GaN [No. 186], V_Ga at the perfect basal screw dislocation, Burgers vector 1/3⟨11-20⟩, line along ⟨11-20⟩, core structure: shuffle set, in the middle of a six-membered ring, one defect per 12.7 Å of line
functional: HSE06 on r²SCAN geometries
remark: not checked against measurements
equilibrium charge state q at the dislocation core for E_F = E_VBM + E_g/2: 0.00 e
stable q (bulk site, E_F − E_V = E_g/2): -1 e
core-site defect level (+3/+2) above bulk E_v: 1.04 eV
core-site defect level (+2/0) above bulk E_v: 1.20 eV
core-site defect level (0/-1) above bulk E_v: 1.98 eV
core-site defect level (-1/-3) above bulk E_v: 2.58 eV

ruthenium interstitial in amorphous Ge2As3Se5, Fermi level at mid-gap
functional: r²SCAN+rVV10 on r²SCAN geometries
remark: not checked against measurements; a learned potential made the glass; the guest binds to a flaw of the glass in some cells
stable charge state q: 0.00 e